Computed values

intermetallic TaNi [P4/nmm, tetragonal], (001) slab, thickness t = 17.3 Å
functional: TM
density of states within about 0.2 eV of the Fermi level: 0.719 states/eV per atom